{"formula": "Co9WTa2", "sg": "R3m", "xc": "PET-OMat-S (machine-learned potential)", "formation energy [eV per atom]": -0.20}